Calculated properties

rhombohedral CaMn2SnO6 [R3, no. 146], In-for-Sn substitution (In_Sn), 1-in-4 replacement / DFT (r2SCAN) / net magnetic moment of the simulation cell (spin only) 31 Bohr magnetons / maximum site-projected spin moment 3.809 Bohr magnetons
orthorhombic BeZnS2 [Pna21, no. 33], Cu-for-Zn substitution (Cu_Zn), 1-in-8 replacement / DFT (LDA) (remark: doubtful: the moment doesn't fit the electron count, so bands are partly filled on this k-mesh) / net magnetic moment of the simulation cell (spin only) 0.670 Bohr magnetons / maximum site-projected spin moment 0.219 Bohr magnetons
orthorhombic MgSiN2 [Pna21], Be substituting for Si, 1 in 8 / DFT-PBEsol / net magnetic moment of the simulation cell (spin only) 1.999 Bohr magnetons / maximum site-projected spin moment 0.353 Bohr magnetons
2H-CuAlO2 [P63/mmc, no. 194], Co-for-Cu substitution (Co_Cu), 1-in-8 replacement / DFT (r2SCAN) / net magnetic moment of the simulation cell (spin only) 2 Bohr magnetons / maximum site-projected spin moment 1.915 Bohr magnetons
beta-UNiO4, neutral Ni on the U site (Ni_U), 24-atom simulation cell / DFT-PBEsol (remark: doubtful: the moment doesn't fit the electron count, so bands are partly filled on this k-mesh) / net magnetic moment of the simulation cell (spin only) 3.336 Bohr magnetons / maximum site-projected spin moment 1.088 Bohr magnetons
tetragonal K5PtAuO2 [P4/mmm, no. 123], neutral K vacancy (V_K) (14-fold site), 36-atom simulation cell / DFT-PBEsol (remark: doubtful: the moment doesn't fit the electron count, so bands are partly filled on this k-mesh) / net magnetic moment of the simulation cell (spin only) 1.222 Bohr magnetons / maximum site-projected spin moment 0.213 Bohr magnetons
monoclinic PbCd2ZnSe4 [Cm, no. 8], Li-for-Zn substitution (Li_Zn), 1-in-4 replacement / DFT-PBEsol (remark: doubtful) / net magnetic moment of the simulation cell (spin only) 0.212 Bohr magnetons / maximum site-projected spin moment 0.029 Bohr magnetons
trigonal ordered Ga0.875Al0.125Se0.875S0.125 [P3m1, no. 156], neutral Ga on the Se site (Ga_Se) (site 6 of 7), 48-atom simulation cell / r2SCAN+D3(BJ)-ATM (remark: doubtful: the moment doesn't fit the electron count, so bands are partly filled on this k-mesh) / net magnetic moment of the simulation cell (spin only) 0.617 Bohr magnetons / maximum site-projected spin moment 0.095 Bohr magnetons
trigonal ordered Mg0.375Zn0.625S0.625Te0.375 [P3m1, no. 156], Sb-for-S substitution (Sb_S) (site 5 of 5), 1-in-15 replacement / DFT (r2SCAN) (remark: doubtful: the moment doesn't fit the electron count, so bands are partly filled on this k-mesh) / net magnetic moment of the simulation cell (spin only) 0.750 Bohr magnetons / maximum site-projected spin moment 0.186 Bohr magnetons
3R beta-CuCNS [R3m, no. 160], B-for-C substitution (B_C), 1-in-13 replacement / DFT (r2SCAN) (remark: doubtful) / net magnetic moment of the simulation cell (spin only) 0.500 Bohr magnetons / maximum site-projected spin moment 0.100 Bohr magnetons
CuAlSTe [I212121], Co substituting for Al, 1 in 8 / DFT-PBEsol (remark: doubtful: the moment doesn't fit the electron count, so bands are partly filled on this k-mesh) / net magnetic moment of the simulation cell (spin only) 2.583 Bohr magnetons / maximum site-projected spin moment 1.749 Bohr magnetons
rhombohedral BiAlO3, Nb-for-Bi substitution (Nb_Bi), 1-in-8 replacement / r2SCAN+rVV10 / net magnetic moment of the simulation cell (spin only) 2 Bohr magnetons / maximum site-projected spin moment 1.146 Bohr magnetons
monoclinic MgInAlO4 [Cm, no. 8], Cd-for-Al substitution (Cd_Al) (4-fold site), 1-in-4 replacement / DFT (r2SCAN) / net magnetic moment of the simulation cell (spin only) 0.988 Bohr magnetons / maximum site-projected spin moment 0.154 Bohr magnetons
monoclinic RaCuB2O5 [C2, no. 5], Al-for-Cu substitution (Al_Cu), 20% Al doping / DFT-PBEsol / net magnetic moment of the simulation cell (spin only) 3 Bohr magnetons / maximum site-projected spin moment 0.524 Bohr magnetons
rhombohedral CsClF6 [R-3m, no. 166], S-for-Cl substitution (S_Cl), 1-in-4 replacement / DFT (r2SCAN) / net magnetic moment of the simulation cell (spin only) 1 Bohr magnetons / maximum site-projected spin moment 0.149 Bohr magnetons
monoclinic MgVO2 [C2/m, no. 12], neutral vanadium vacancy (Vac_V), 32-atom simulation cell / r2SCAN+D3(BJ)-ATM (remark: doubtful: the moment doesn't fit the electron count, so bands are partly filled on this k-mesh) / net magnetic moment of the simulation cell (spin only) 2.623 Bohr magnetons / maximum site-projected spin moment 2.132 Bohr magnetons